Computed values

r2SCAN with HSE06 band edges predicts that interstitial H in AgMg2GaS4 (I-42m) (in the growth that favours it most) has a formation energy with Fermi level in mid gap of 1.55 eV. r2SCAN with HSE06 band edges gives a vacancy on the tin sublattice (V_Sn) in monoclinic RhSnS (P21/c) (in the growth that favours it most) a formation energy with Fermi level in mid gap of 2.52 eV. r2SCAN with HSE06 band edges predicts that a zirconium dopant on a lanthanum site (Zr_La) in orthorhombic La2SnS5 (Pbam) (in the growth that favours it most) (remark: further charges may be stable) has a formation energy with Fermi level in mid gap of 0.81 eV. r2SCAN+rVV10 with HSE06 band edges predicts that an iron dopant on a molybdenum site (Fe_Mo) in 3R-MoTe2 (in the growth that favours it most) has a formation energy with Fermi level in mid gap of 1.25 eV. r2SCAN with HSE06 band edges predicts that an arsenic dopant on a germanium site (As_Ge) in pseudowollastonite-type BaGeO3 (site 8f at 0.12 0.46 0.25, in the growth that favours it most) has a formation energy with Fermi level in mid gap of 0.30 eV. r2SCAN with HSE06 band edges predicts that Mn on Sb's site in K3Cd2SbO6 (C2/m) (in the growth that favours it most) has a formation energy with Fermi level in mid gap of 2.11 eV. r2SCAN with HSE06 band edges gives a vacancy on the potassium sublattice (V_K) in tetragonal KAgO (I4/mmm) (in the growth that favours it most) (remark: further charges may be stable) a formation energy with Fermi level in mid gap of 1.44 eV. r2SCAN+rVV10 with HSE06 band edges gives an oxygen dopant on an arsenic site (O_As) in orthorhombic Ca5Sn2As6 (Pbam) (site 4h at 0.07 0.39 0.5, in the growth that favours it most) a formation energy with Fermi level in mid gap of 1.41 eV.